Computed values

a (10-11)-oriented φ-Mn3Al10 surface (top layer 3 Al, then 2 Al) was studied in DFT (r2SCAN), where its work function equals 4.39 eV.